DFT results

| crystal | space group | theory | result |
|---|---|---|---|
| (10-14)-oriented rhombohedral ScTi<sub>2</sub>GeN<sub>2</sub> surface | R-3m, No. 166 | RPBE | adsorption energy of H by RPBE 0.18 eV |
| orthorhombic manganese uranate | Cmmm, No. 65 | r2SCAN+U | mean surface energy of the equilibrium shape 0.75 J/m²; share of the equilibrium shape on its main form of face 40 %; flatness of the equilibrium shape 1.57; elongation of the equilibrium shape 1.06; sphericity of the equilibrium shape 0.87; formation energy of a 5 nm particle -2.904 eV per atom |